the Si–N scission of a water-solvated silicon nitride cluster (Si(NH2)F2-N(SiH3)2) by H3PO4 in combination with the H3O⁺ cation (3 further explicit waters, etchant at 1 mol/L, its parts already together, associative path) was studied in ωB97M-V/SMD//B3LYP-D4 (remark: this method missed its lab check), where its ΔG_RC relative to isolated reactants (T = 25 °C) equals 10.7 kJ/mol, its G(first intermediate, adduct) − G(separated reactants) at 25 °C equals -21.3 kJ/mol, its relative free energy of TS2 at 25 °C (Si-O bond formation, separated reactants taken as zero) equals -11.0 kJ/mol, its G_rel of intermediate 2 (adduct, 25 °C, reference: reactants at infinite separation) equals -30.9 kJ/mol, its free energy of the third activated complex (H transfer) relative to the sum of the individual reactant free energies at 25 °C equals -1.0 kJ/mol and its ΔG(separated reactants → adduct IM3) at 25 °C equals -51.6 kJ/mol.
Ge–Si bond oxidation in GeH2(SiH3)-SiH3 (SiGe cluster model) by aqueous H2O2 (no further explicit waters, etchant at 1 mol/L, one-step oxidation) was studied in PBE0-D3(BJ)/SMD//B3LYP-D4 (remark: this method missed its lab check), where its ΔG_RC relative to isolated reactants (T = 25 °C) equals 25.8 kJ/mol, its ΔG(separated reactants → TS, 25 °C) for concerted formation of Ge–O and Si–O and cleavage of Ge–Si and O–O equals 164.3 kJ/mol and its relative free energy of the product complex (PC) at 25 °C, with the sum of the isolated reactants set to zero equals -389.9 kJ/mol.
Within LC-ωPBE-D3(BJ)/SMD//B3LYP-D4, the aqueous cleavage of the Al-As bond of Al(OH)2(H2O)-AsH2 (a cluster model of AlAs) by HBr (3 further explicit waters, etchant at 1 mol/L, its parts already together, direct path with no adduct) (remark: this method missed its lab check; includes the metal's uptake of water; the metal may hold too few waters) is found to have a ΔG_RC relative to isolated reactants (T = 25 °C) of -24.4 kJ/mol, a free energy of TS1 (H transfer) relative to isolated reactants at 25 °C of 15.7 kJ/mol, a G(intermediate) − G(separated reactants) at 25 °C (bond intact, no new metal-bound group other than water) of -71.6 kJ/mol, a ΔG(TS2) relative to separated reactants at 25 °C, Al–Br forms and Al–As breaks of -38.3 kJ/mol and a relative free energy of the product complex (PC) at 25 °C, with the sum of the isolated reactants set to zero of -84.0 kJ/mol.
the H3PO4-facilitated splitting of the Si–N linkage of SiF3-NHSi(NH2)3 (a molecular model of silicon nitride) by water in aqueous media (3 further explicit waters, etchant at 1 mol/L, associative path) was studied in LC-ωPBE-D3(BJ)/SMD//B3LYP-D4 (remark: this method missed its lab check), where its ΔG_RC relative to isolated reactants (T = 25 °C) equals -8.7 kJ/mol, its first transition-state free energy referenced to the reactants at infinite separation (silicon–oxygen bond formation, 25 °C) equals 6.0 kJ/mol, its G(first intermediate, adduct) − G(separated reactants) at 25 °C equals -11.8 kJ/mol, its relative free energy of the second transition structure (H transfer) at 25 °C, with the sum of the isolated reactants set to zero equals -8.5 kJ/mol, its G_rel of intermediate 2 (adduct, 25 °C, reference: reactants at infinite separation) equals -54.4 kJ/mol and its free energy of the third activated complex (H transfer) relative to the sum of the individual reactant free energies at 25 °C equals -32.8 kJ/mol.
Within LC-ωPBE-D3(BJ)/SMD//B3LYP-D4, the Ti(OH)3-OTi(OH)3 + HF2⁻ + NH4⁺ reaction (aqueous, Ti-O cleavage, TiO2 cluster model) (3 further explicit waters, etchant at 1 mol/L, its parts already together, a path on which the metal first binds the new group) (remark: this method missed its lab check; includes the metal's uptake of water; the metal may hold too few waters; forms with a further bridge, which can be much lower, were left out) is found to have a ΔG_RC relative to isolated reactants (T = 25 °C) of 8.0 kJ/mol, a free energy of TS1 (Ti–F formation with H transfer) relative to the isolated reactants at 25 °C of 14.5 kJ/mol, a ΔG(INT1) at 25 °C relative to separated reactants (scissile bond intact, incoming non-water ligand coordinated to the metal) of -26.5 kJ/mol, a relative free energy of TS2 at 25 °C (Ti-F bond formation, separated reactants taken as zero) of -17.3 kJ/mol and a free energy of the third activated complex (H transfer) relative to the sum of the individual reactant free energies at 25 °C of -18.8 kJ/mol.
the aqueous Si-Si bond oxidation reaction SiH(SiH3)(OH)-SiH3 + H2SO5 (cluster model of silicon) (3 further explicit waters, etchant at 1 mol/L, its parts already together, multistep oxidation) was studied in ωB97M-V/SMD//B3LYP-D4 (remark: this method missed its lab check), where its ΔG_RC relative to isolated reactants (T = 25 °C) equals 17.0 kJ/mol, its free energy of TS1 (Si–O formation with H transfer) relative to the isolated reactants at 25 °C equals 67.8 kJ/mol, its relative Gibbs energy of the intermediate adduct (25 °C, separated reactants taken as zero) equals 39.4 kJ/mol and its relative free energy of the product complex (PC) at 25 °C, with the sum of the isolated reactants set to zero equals -518.3 kJ/mol.
the Si–N scission of a water-solvated silicon nitride cluster (Si(OH)2F-NHSiH3) by HF in combination with the H3O⁺ cation (3 further explicit waters, etchant at 1 mol/L, its parts already together, associative path) was studied in LC-ωPBE-D3(BJ)/SMD//B3LYP-D4 (remark: this method missed its lab check), where its ΔG_RC relative to isolated reactants (T = 25 °C) equals 28.4 kJ/mol.
Within LC-ωPBE-D3(BJ)/SMD//B3LYP-D4, aqueous-phase rupture of the Zr–N linkage in Zr(OH)3-NHZr(OH)3, a molecular model of surface-oxidised zirconium nitride, by water alone (3 further explicit waters, in pure water, hydrolysis) (remark: this method missed its lab check; includes the metal's uptake of water; the metal may hold too few waters; forms with a further bridge, which can be much lower, were left out) is found to have a ΔG_RC relative to isolated reactants (T = 25 °C) of -148.8 kJ/mol.
Within ωB97M-V/SMD//B3LYP-D4, Ge-H scission in the SiGe cluster model Ge(SiH3)3-H by H2O, assisted by NH3, in water (3 further explicit waters, etchant at 1 mol/L, direct path with no adduct) (remark: this method missed its lab check) is found to have a ΔG_RC relative to isolated reactants (T = 25 °C) of 25.7 kJ/mol, a Gibbs energy of the activated complex minus that of the isolated reactants at 25 °C (Ge–O formation and Ge–H rupture with transfer of hydrogen) of 147.7 kJ/mol and a relative free energy of the product complex (PC) at 25 °C, with the sum of the isolated reactants set to zero of 36.2 kJ/mol.
the scission of the Si-N bond of Si(NH2)3-NH2 (a Si3N4 model cluster) by HF2⁻ in aqueous solution (1 further explicit water, etchant at 1 mol/L, associative path) was studied in LC-ωPBE-D3(BJ)/SMD//B3LYP-D4 (remark: this method missed its lab check; with so few waters the separated reactants lie too high, so the etchant seems too reactive), where its ΔG_RC relative to isolated reactants (T = 25 °C) equals 26.8 kJ/mol, its first transition-state free energy referenced to the reactants at infinite separation (silicon–fluorine bond formation, 25 °C) equals 59.8 kJ/mol, its relative Gibbs energy of the intermediate adduct (25 °C, separated reactants taken as zero) equals -2.3 kJ/mol, its free energy of the second transition state (Si–N bond breaking) relative to the isolated reactants at 25 °C equals 27.8 kJ/mol and its relative free energy of the product complex (PC) at 25 °C, with the sum of the isolated reactants set to zero equals -26.6 kJ/mol.
Within LC-ωPBE-D3(BJ)/SMD//B3LYP-D4, the aqueous cleavage of the Si-O bond of Si(C(CH3)3)(CH3)2-OSiH3 (a cluster model of a silylated oxide or low-k film) by HF (3 further explicit waters, etchant at 1 mol/L, direct path with no adduct) (remark: this method missed its lab check) is found to have a ΔG_RC relative to isolated reactants (T = 25 °C) of 25.0 kJ/mol, a Gibbs free energy of the transition state (Si–F formation, Si–O cleavage, 4 H transfers) relative to the separated reactants at 25 °C of 124.2 kJ/mol and a relative free energy of the product complex (PC) at 25 °C, with the sum of the isolated reactants set to zero of 17.2 kJ/mol.
Within LC-ωPBE-D3(BJ)/SMD//B3LYP-D4, the aqueous cleavage of the Si-Ge bond of SiH(OH)2-GeH3 (a cluster model of SiGe) by water (helped by H3PO4) (3 further explicit waters, etchant at 1 mol/L, associative path) (remark: this method missed its lab check) is found to have a ΔG_RC relative to isolated reactants (T = 25 °C) of 20.8 kJ/mol, a G(first intermediate, adduct) − G(separated reactants) at 25 °C of 81.2 kJ/mol, a free energy of the second transition state (Si–Ge bond breaking) relative to the isolated reactants at 25 °C of 100.8 kJ/mol, a Gibbs energy of the 2nd intermediate with respect to the infinitely separated reactants at 25 °C (bond ruptured, new group attached to the centre) of 80.6 kJ/mol and a relative free energy of the product complex (PC) at 25 °C, with the sum of the isolated reactants set to zero of -70.6 kJ/mol.